Simulation summary

r2SCAN gives BaCoBi2 in Cmcm (spins alternating (001) planes) a net magnetic moment of 0.0 μB per atom. r2SCAN predicts that Ti6CrCo5 in Cmmm has a net magnetic moment of 0.2 μB per atom. PBE predicts that Nb8Co2PdSb4 in I-42m has a net magnetic moment of 0.0 μB per atom. r2SCAN predicts that Sr3MgFe2O9 in P-3m1 (on the lattice of Ba3MgFe2O9) has a net magnetic moment of 0.0 μB per atom. LDA gives VBr2Cl in Ama2 a net magnetic moment of 0.4 μB per atom. r2SCAN predicts that Ni4In in Imma has a net magnetic moment of 0.3 μB per atom. PBEsol+U predicts that Rb3MnO4 in I-42m has a net magnetic moment of 0.2 μB per atom. PBEsol+SOC gives MnPd10 in C2/m a net magnetic moment of 0.5 μB per atom. PBEsol gives Ca2HfFeO6 in Fm-3m (on the lattice of Ba2HfFeO6) a net magnetic moment of 0.2 μB per atom. r2SCAN gives Sr4V3O10 in I4/mmm (remark: not the ground state) a net magnetic moment of 0.2 μB per atom. PBEsol gives Mn2P2O7 in P21/c a net magnetic moment of 0.9 μB per atom. PBEsol gives Fe3TlGe2 in P6/mmm (remark: not the ground state) a net magnetic moment of 0.7 μB per atom. r2SCAN gives PdCoSn in P4/nmm (remark: doubtful: this method may have relaxed the cell to another structure than the given one) a net magnetic moment of 0.6 μB per atom. LAK predicts that CsMoSO6 in P312 has a net magnetic moment of 0.1 μB per atom. PBEsol predicts that PuCo2 in Fd-3m (remark: doubtful) has a net magnetic moment of 1.1 μB per atom. WC predicts that CoFeBi2O8 in Cmmm (+1.5% biaxial strain in the (100) plane) (remark: doubtful: the result may owe much to the strain of another method's geometry) has a net magnetic moment of 0.4 μB per atom. PBEsol gives SiMnSe4 in C2/m a net magnetic moment of 0.5 μB per atom. PBEsol predicts that YFeCd5 in P4/mmm (+0.8% biaxial strain in the (110) plane) (remark: not the ground state) has a net magnetic moment of 0.0 μB per atom. r2SCAN gives PuGe3 in Pm-3m (remark: not the ground state) a net magnetic moment of 0.0 μB per atom. HSE06 gives Al4MnPd5 in P4/mmm (remark: not the ground state) a net magnetic moment of 0.5 μB per atom. LDA (VWN) gives YUO4 in I41/amd a net magnetic moment of 0.2 μB per atom. PBEsol predicts that RhNi4 in I4/mmm (-1% biaxial strain in the (001) plane) has a net magnetic moment of 0.6 μB per atom. rVV10+SOC predicts that UNTe in P4/nmm (remark: doubtful) has a net magnetic moment of 0.2 μB per atom. HSE06 predicts that CoMnO2F2 in Cmmm (on the lattice of CrMnO2F2) has a net magnetic moment of 1.0 μB per atom. mBEEF gives Co4CuAg in P4/mmm a net magnetic moment of 1.2 μB per atom. HISS predicts that Hf5Mn4Cu in P4/mmm (remark: doubtful: it relaxed to a cell whose proportions differ from the given one's by over 8%) has a net magnetic moment of 0.8 μB per atom. r2SCAN gives Cs2CrClBr5 in I4mm (spins ferromagnetic) a net magnetic moment of 0.2 μB per atom. r2SCAN gives GdPdAl in P-62m a net magnetic moment of 2.5 μB per atom. MGGAC predicts that Rb2CuNiCl6 in P-3m1 (+2% biaxial strain in the (0001) plane) has a net magnetic moment of 0.3 μB per atom. N12-SX predicts that KNiRhCl6 in P312 has a net magnetic moment of 0.2 μB per atom. HSE06 predicts that Zr2Nb3CrN6 in P3m1 (spins alternating (10-10) planes) has a net magnetic moment of 0.0 μB per atom. r2SCAN predicts that Lu3IrCo2 in P-3m1 has a net magnetic moment of 0.2 μB per atom.